Simulation summary

Compound, Symmetry, Case, Theory, Remark, Result, expt.
CH3Cl, P2_1/c, at 4 GPa, TASK, -, hole mass (harmonic mean over directions) 1.918 m_e, -
Sc4P2Se3, C2/m, -, BEEF-vdW, -, hole mass (harmonic mean over directions) 0.414 m_e, -
C8H8BrNSe2, P2_1, -, HSE06+D3(BJ), doubtful, hole mass (harmonic mean over directions) 3.769 m_e, -
Ag2CdSiSe3Te, Cm, at 0.5 GPa, r2SCAN-L, -, hole mass (harmonic mean over directions) 0.913 m_e, -
A-type lanthana, -, -, r2SCAN, doubtful, hole mass (harmonic mean over directions) 1.976 m_e, -
Li2MgSnSe4, I-4, -, PBEsol, -, hole mass (harmonic mean over directions) 0.508 m_e, -
FrRbMnF5, Pmmm, -, HSE06, -, hole mass (harmonic mean over directions) 2.620 m_e; shear modulus (Hill average) 10.87 GPa; Young's modulus (Hill average) 27.85 GPa; largest spin moment on one atom 3.465 μB; Poisson's ratio (Hill average) 0.281; longitudinal speed of sound in a polycrystal 2.842 km/s, -
Cd3SiS2F6, P-3m1, -, GLLB-SC, -, hole mass (harmonic mean over directions) 1.863 m_e, -
magnesium aluminum selenide Mg2Al2Se5, P-3m1, +4.5% shear strain between [1-100] and [0001], r2SCAN+D3(BJ), -, hole mass (harmonic mean over directions) 0.765 m_e; energy relative to the unstrained cell 1.422 meV/atom; shear stress 0.320 GPa, -
scheelite-type strontium molybdate, I4_1/a, at 16 GPa, r2SCAN, doubtful: two programs disagree under PBEsol, hole mass (harmonic mean over directions) 2.256 m_e, -
BiSCl, Pnma, on the lattice of BiSBr, PBEsol+D3(BJ), -, hole mass (harmonic mean over directions) 0.889 m_e, -
C6H8In2O4, P-1, -, rVV10, doubtful, hole mass (harmonic mean over directions) 1.553 m_e, -
C4H6O2, Fdd2, at 4 GPa, optPBE-vdW, doubtful, hole mass (harmonic mean over directions) 3.676 m_e, -
HHgOF, Pmn21, -, LDA, doubtful, hole mass (harmonic mean over directions) 1.386 m_e, -
germanium(IV) sulfide (GeS2), P4_2/nmc, at 4 GPa, mTASK, -, hole mass (harmonic mean over directions) 1.180 m_e, -
cyclododecasulfur (sulphur), -, at 1.5 GPa, rev-vdW-DF2, -, hole mass (harmonic mean over directions) 1.278 m_e, -
Sn2Mg2SeTe3, P3m1, -, vdW-DF-C09, doubtful: the gap is so narrow that the bands may be inverted, hole mass (harmonic mean over directions) 0.495 m_e, -
cubic cadmium sulphide, F-43m, +2% uniaxial strain along [110], optB88-vdW, -, "hole mass (harmonic mean over directions) 0.263 m_e; energy relative to the unstrained cell 1.401 meV/atom; uniaxial stress, positive in tension 0.852 GPa", unstrained CdS (phase not stated): hole mass = 0.8 m_e (weighted average)
Na2H4InO4Cl, P4/nmm, -, GAM, doubtful, hole mass (harmonic mean over directions) 5.722 m_e, -
potassium lithium selenide KLiSe, P4/nmm, -, WC, doubtful, hole mass (harmonic mean over directions) 0.989 m_e, -
As2S2Se, R3m, +0.5% biaxial strain in the (0001) plane, HLE17, -, hole mass (harmonic mean over directions) 0.617 m_e, -
C19Cr2Fe3O19Sb2, P-1, -3% uniaxial strain along [010], rev-vdW-DF2, doubtful, hole mass (harmonic mean over directions) 3.906 m_e, -
AlBNP, C2/m, at 15 GPa, mBJ, -, hole mass (harmonic mean over directions) 0.583 m_e, -
cesium potassium gold phosphide Cs3K2AuP2, R-3m, -, PBEsol, doubtful, hole mass (harmonic mean over directions) 0.989 m_e, -
strontium indate (SrIn2O4), C2/m, -, LDA, -, hole mass (harmonic mean over directions) 1.564 m_e, -
Hg3Mg5S7Se, P3m1, "+2% biaxial strain in the (0001) plane, other dimensions held", rSCAN, -, hole mass (harmonic mean over directions) 0.419 m_e, -
YBiO2Se, Cmcm, "+2.4% biaxial strain in the (100) plane, other dimensions held", PBEsol, -, "hole mass (harmonic mean over directions) 0.575 m_e; energy relative to the unstrained cell 11.52 meV/atom; mean in-plane stress, positive in tension 4.136 GPa", -
Ge4SeTe3, Pm, -, PBEsol, doubtful: the gap is so narrow that the bands may be inverted, hole mass (harmonic mean over directions) 0.080 m_e, -
Pb3Cl4Br2, P-3m1, -, rev-vdW-DF2, doubtful, hole mass (harmonic mean over directions) 2.349 m_e, -
CsRb3P2Br10, Pmm2, at 1.5 GPa, r2SCAN, -, hole mass (harmonic mean over directions) 1.499 m_e, -
Al2Ga4SbPAs4, Cm, -, HLE16, -, hole mass (harmonic mean over directions) 0.185 m_e, -
Na2SeCl2Br4, I4/m, -, r2SCAN, doubtful, hole mass (harmonic mean over directions) 1.720 m_e, -